| Compound | Symmetry | System | Method | Result |
|---|---|---|---|---|
| Co2Hf3Si4 (cobalt hafnium silicide) | C2/m | neutral Co-on-Si antisite defect (3-fold site), periodic cell with 27 atoms | r2SCAN meta-GGA | density of states within about 0.4 eV of the Fermi energy 0.534 states/eV per atom |
| CaZnSe2 (calcium zinc selenide) | Cmmm | - | r2SCAN meta-GGA | calculated E_g 2.20 eV |